Computed values

Compound, Space group, System, Functional, Remark, Result
cubic RuCuAl₂, "Fm3̄m, #225", -, DFT (r2SCAN), -, DOS near EF (about ±0.4 eV) 0.400 states/eV per atom
TaMo2C, -, "(11-20) film, about 8 Å thick (on the ordered crystal's own axes), with Cr for the outermost Mo", DFT (r2SCAN), doubtful: this method may have relaxed the cell to another structure than the given one, DOS near EF (about ±0.2 eV) 0.617 states/eV per atom; near-EF spin polarization 22.44 %; highest spin moment of any atom 2.697 μB
ScCoZn, P31m, "Pt substituting for Co (next to 6 Sc and 3 Zn), 1 in 9", hybrid DFT (HSE06), -, DOS near EF (about ±0.4 eV) 0.543 states/eV per atom
orthorhombic AgGaS₂, "Pna2₁, #33", "(010) surface plane, thickness t = 4.0 Å", hybrid DFT (HSE06), -, mean nearest-neighbor separation 2.252 Å; film thickness (nucleus to nucleus) 3.095 Å; smallest interatomic separation 2.160 Å
Ba6Ni2S7O, C2, -, DFT-PBEsol, -, atomic volume 26.2 Å^3/atom
hexagonal La₃CoGa₃Sn₂, "P6̄2m, #189", "(101̄0) surface plane, thickness t = 6.4 Å", GAM, -, DOS near EF (about ±0.2 eV) 0.752 states/eV per atom
orthorhombic In₄GeS₃, "Pmmn, #59", "(100) surface plane, thickness t = 5.5 Å", DFT (r2SCAN), -, mean nearest-neighbor separation 2.639 Å; film thickness (nucleus to nucleus) 4.700 Å; smallest interatomic separation 2.566 Å
PbSnSe2, -, "neutral Pb-on-Se antisite (next to 3 Pb) in a sheet, 36-atom cell, from the pure elements", DFT (LDA), doubtful, formation enthalpy 1.05 eV
SrRuPF, P4/nmm, -, DFT (r2SCAN), -, atomic volume 17.5 Å^3/atom
AgTl2VCl6, -, "(10-10) film, about 12 Å thick (on the ordered crystal's own axes), with F for the outermost Cl", DFT-PBEsol, -, mean nearest-neighbor separation 2.438 Å; vertical distance between the top and bottom atoms 9.153 Å; distance from a substituted site to the nearest host atom in the film 1.817 Å
monoclinic Na₂LiCa₆N₃Se₃, "C2/m, #12", -, PET-OMAD-S (machine-learned potential), -, S-wave velocity of the polycrystalline material 3.054 km s⁻¹; Debye temperature from elastic constants 376.7 K
monoclinic Mg₂Hg₂SeS₃, "Pm, #6", -, DFT (r2SCAN), -, average electron effective mass 0.18 m_0
Ti2TaAl3, Cmmm, "(010) surface, 17.8 Å film", MS-B86bl, -, DOS near EF (about ±0.2 eV) 0.679 states/eV per atom
rhombohedral LiIrBi₂O₆, "R3, #146", "Oᵢ⁰ center, supercell size: 30 atoms", DFT (r2SCAN), -, DOS near EF (about ±0.4 eV) 0.368 states/eV per atom
monoclinic Mg₂Pd₅Ag₂Au₃, "C2/m, #12", -, SevenNet-l3i5 (machine-learned potential), -, formation energy per atom -0.36 eV per atom
AlB3P4, R3m, "S substituting for P (site 3 of 4), 1 in 16", mBEEF, doubtful: it includes the strain energy of another functional's geometry, substitution energy -0.23 eV
tetragonal In₂Ga₃As₄Sb, "I4̄m2, #119", "(100) surface plane, thickness t = 6.3 Å", DFT (r2SCAN), doubtful, workfunction 4.63 eV
Mg4La2PdAu, Amm2, "neutral N interstitial, 32-atom cell", DFT-PBEsol, -, DOS near EF (about ±0.4 eV) 0.598 states/eV per atom
monoclinic Pd₇Al₃, "C2/m, #12", "(110) surface plane, thickness t = 15.4 Å", DFT (r2SCAN), -, workfunction 4.59 eV
tetragonal Y₃Ge₂, "P4/mbm, #127", "(100) surface plane, thickness t = 3.8 Å", r2SCAN+D3(BJ), -, workfunction 3.06 eV
tetragonal La₁₄YAl, "P4/mmm, #123", "V_La⁰ center (site 2 of 5), supercell size: 32 atoms, reference: pure elements", SevenNet-l3i5 (machine-learned potential), -, formation enthalpy 0.50 eV
tetragonal TiCoAl₂, "P4/mmm, #123", -, MVS, -, DOS near EF (about ±0.4 eV) 0.752 states/eV per atom
monoclinic Na₃Tl₂Br₅, "C2/m, #12", "(100) surface plane, thickness t = 12.6 Å", hybrid DFT (HSE06), -, γ_surf 0.17 J/m^2
InSbCl6, P312, "neutral Cl vacancy, 24-atom cell", rVV10, -, cell spin magnetic moment 1 μB; highest spin moment of any atom 0.244 μB